First-principles data

We ran PBEsol on SrZnW₂O₈ [I4̄] and found that its mean electron mass is 0.82 electron masses.
When In₃Ge [I4/mmm] is calculated with HSE06 (remark: doubtful: it relaxed to a cell whose proportions differ from the given one's by over 8%), the volume is 24.7 Å³ per atom.
We ran PBEsol on SnRuGe [F4̄3m] and found that its energy of formation is 0.00 eV per atom.
We ran PBEsol+SOC on Hf3Sn [Pm-3m] and found that its calculated band gap is 0.00 eV.
We ran HSE06 on YMn₂Si₂ [I4/mmm] and found that its calculated band gap is 0.00 eV.
When K2PbSnSb2 [P3m1] is calculated with LDA, the calculated smallest direct gap is 0.572 eV.
When Sr4BaS5 [I4/mmm] is calculated with WC (remark: doubtful: it includes the strain energy of another functional's geometry), the energy of formation is -2.18 eV per atom.
We ran HSE06 on FeB-type TiSi [Pnma] (+1.6% biaxial strain in the (100) plane, other dimensions held) and found that its lowest optical phonon at the zone centre (negative if imaginary) is 171.3 cm⁻¹.
We ran TM on Cr2MoVN4 [P3m1] (+0.8% biaxial strain in the (0001) plane) and found that its density of states within about 0.2 eV of the Fermi level is 0.542 states/eV per atom, its energy relative to the unstrained cell is 2.296 meV/atom and its mean in-plane stress, positive in tension is 5.474 GPa.
When Rb₂H₂S [C2/c] is calculated with PET-MAD-S 1.6 (machine-learned potential), the shear modulus (Hill average) is 5.41 GPa, the Young's modulus (Hill average) is 14.66 GPa, the Poisson's ratio (Hill average) is 0.356, the longitudinal speed of sound in a polycrystal is 2.919 km/s, the transverse speed of sound in a polycrystal is 1.382 km/s and the elastic Debye temperature is 160.3 K.
We ran PBEsol on ScBS₃ [C2/m] (remark: doubtful) and found that its mean electronic relative permittivity is 9.747 and its long-wavelength refractive index (mean over directions) is 3.122.
When ordered ZnS₀.₂Te₀.₈ [R3m] ([112̄0]–[0001] shear strain: +3.38%) is calculated with PET-MAD-S 1.6 (machine-learned potential), the energy relative to the unstrained cell is 2.209 meV/atom and the shear stress is 0.777 GPa.
We ran PET-MAD-S 1.6 (machine-learned potential) on Mg₂Cd₃ZnSe₆ [P4̄m2] and found that its lowest optical phonon at the zone centre (negative if imaginary) is 35.17 cm⁻¹, its mean lattice thermal conductivity at 300 K is 6.461 W/(m K), its lattice thermal conductivity across the c axis at 300 K is 7.143 W/(m K), its lattice thermal conductivity along the c axis at 300 K is 5.097 W/(m K) and its mean lattice thermal conductivity at 300 K with a single isotope of each element is 6.669 W/(m K).
We ran PBEsol on Ba₃NiO₄ [R3̄c] (+2.4% strain along [112̄0], no Poisson relaxation) and found that its largest spin moment on one atom is 1.239 μB and its uniaxial stress, positive in tension is 3.149 GPa.
When VPd [Pmma] (+1.5% uniaxial strain along [100], other dimensions held) is calculated with MEAM (force field), the energy relative to the unstrained cell is 3.118 meV/atom and the uniaxial stress, positive in tension is 4.555 GPa.
We ran PET-OMat-S (machine-learned potential) on MgO [P3m1] (+3.6% shear strain between [1-100] and [11-20]) and found that its energy relative to the unstrained cell is 2.509 meV/atom and its shear stress is 1.806 GPa.
When SnPtS₂Se₂ [P3̄m1] is calculated with r2SCAN+rVV10, the volume is 22.6 Å³ per atom.
We ran LDA on Eu3Mg2Cu2P4 [P-3m1] (on the lattice of Ba3Mg2Cu2P4) and found that its density of states within about 0.4 eV of the Fermi level is 1.881 states/eV per atom, its spin polarisation near the Fermi level is 95.92 % and its largest spin moment on one atom is 6.749 μB.
We ran r²SCAN on Ni2Cu [P-3m1] and found that its net moment is 0.43 μB per atom.
When CsScGeBr6 [P312] is calculated with SevenNet-0 (machine-learned potential), the energy of formation is -1.52 eV per atom.
When WZrTa2Ge2 [I4mm] is calculated with PET-MAD-S 1.6 (machine-learned potential), the volume is 17.4 Å³ per atom.
When Ga₂AlN₃ [I4̄m2] (-2.25% equibiaxial strain in (110), other strain components zero) is calculated with PBEsol (remark: without LO-TO splitting), the top optical phonon is 771 cm⁻¹.
When ScAlSn [Cmcm] is calculated with r²SCAN, the density is 4.982 g/cm³, the mean distance to the nearest neighbour is 2.895 Å, the lattice constant a is 4.104 Å, the lattice constant b is 10.66 Å, the lattice constant c is 5.810 Å and the mean distance from the Sn site to its 9 nearest neighbours is 2.945 Å.
When HfZr₂C₃ [P3m1] ((0001) biaxial strain, ε = -0.8%) is calculated with PBEsol (remark: without LO-TO splitting), the top optical phonon is 671 cm⁻¹.